r2SCAN meta-GGA predicts that In2LaMg2Zn2 (space group R-3m, #166) has a principal EFG component V_zz at the In site of 1.59 ×10²¹ V/m², a η of the EFG at In of 0.00, an unsigned quadrupole coupling constant (QCC) of In of 29.7 MHz and a maximum indium nuclear quadrupole resonance (NQR) frequency of 4.95 MHz.

r2SCAN meta-GGA predicts that Ti2FeGa2 (space group I41/amd) has a principal EFG component V_zz at the Ti site of 5.71 ×10²¹ V/m², a η of the EFG at Ti of 0.36, an unsigned quadrupole coupling constant (QCC) of Ti of 34.1 MHz, a maximum titanium nuclear quadrupole resonance (NQR) frequency of 7.22 MHz, a principal EFG component V_zz at the Fe site of 1.66 ×10²¹ V/m² and a η of the EFG at Fe of 0.00.

r2SCAN meta-GGA predicts that Ba3In2 (space group C2/c, #15) has a principal EFG component V_zz at the In site of -4.91 ×10²¹ V/m², a η of the EFG at In of 0.73, an unsigned quadrupole coupling constant (QCC) of In of 91.6 MHz and a maximum indium nuclear quadrupole resonance (NQR) frequency of 14.6 MHz.

r2SCAN+rVV10 gives C16H8F6O2 (space group P21/c, #14) a principal EFG component V_zz at the O site of 14.7 ×10²¹ V/m², a η of the EFG at O of 0.86, an unsigned quadrupole coupling constant (QCC) of O of 9.12 MHz and a maximum oxygen nuclear quadrupole resonance (NQR) frequency of 2.47 MHz.